Calculated properties

r2SCAN+rVV10 gives an unsupported (10-10) nanosheet of 6 cation layers taken from the wurtzite polymorph of AlN (P6_3mc) (bare 3×2 supercell of 92 Å² with 1 Sc substituting for Al, dopants in cation layer 2 from the surface) (remark: not checked against measurements) a solution energy (taking up rock-salt ScN and giving off wurtzite AlN) of 1.145 eV per Sc and a change on doping in the vacuum-level step (face near the dopants minus far face) of -0.11 eV.

one-shot HSE06 on r2SCAN+rVV10 orbitals and geometries predicts that a free-standing 6-cation-layer (0001) slab of hexagonal P-3m1 La2O3 (Miller-indexed on a 3.9 × 3.9 × 6.1 Å cell, 2×2 surface supercell, no adsorbates, 1 Sc replacing La per 53 Å² cell in the first subsurface cation layer) (remark: not checked against measurements) has a solution energy (taking up bixbyite Sc2O3 and giving off hexagonal La2O3) of 0.890 eV per Sc.

PBEsol on r2SCAN+rVV10 geometries gives a vacuum-separated HfO2 (001) slab containing 6 cation layers and constructed from the monoclinic structure (space group P21/c) (2×1, bare, 2 Sc for Hf and 1 O vacancy per cell (53 Å²), dopants in the cation layer just beneath the outermost one) (remark: not checked against measurements) a solution energy (taking up bixbyite Sc2O3 and giving off monoclinic HfO2) of 0.605 eV per Sc and a change on doping in the vacuum-level step (face near the dopants minus far face) of -0.39 eV.

LDA on r2SCAN+rVV10 geometries predicts that a freestanding (001)-oriented Hf0.5Zr0.5O2 thin film 6 cation layers thick, cut from the ferroelectric orthorhombic Pca2_1 phase (P ∥ c, Hf/Zr layer-ordered, 1×2 supercell, passivated by 2 OH⁻ on the +P face and 2 H⁺ on the −P face, 2 Sc_Hf + 1 V_O per 53 Å², dopants in the top cation layer of the −P face) (remark: not checked against measurements) has a solution energy (taking up bixbyite Sc2O3 and giving off monoclinic HfO2) of -0.359 eV per Sc.